With DFT-PBEsol, we obtain for Pb replacing In (site 3 of 4) in In4Ga3As7 (space group Cm) (1 in 12) a computed energy of the lowest unoccupied state relative to the highest occupied state of 0.000 eV.
With DFT-HSE06, we obtain for KVS2O8 (space group C2/m) a computed energy of the lowest unoccupied state relative to the highest occupied state of 2.824 eV and a maximum atom-resolved spin moment of 1.675 μ_B.